Computed values

CoNi3H [Pm-3m] | r²SCAN | total magnetic moment per atom: 0.0 μB/atom
Laves phase Mg2Cu3Si | r²SCAN | total magnetic moment per atom: 0.0 μB/atom
CuVF6 [P21/c] | r2SCAN+U | total magnetic moment per atom: 0.0 μB/atom
rhombohedral Mg5Pt2Sn [R-3m, rhombohedral] | r²SCAN | total magnetic moment per atom: 0.0 μB/atom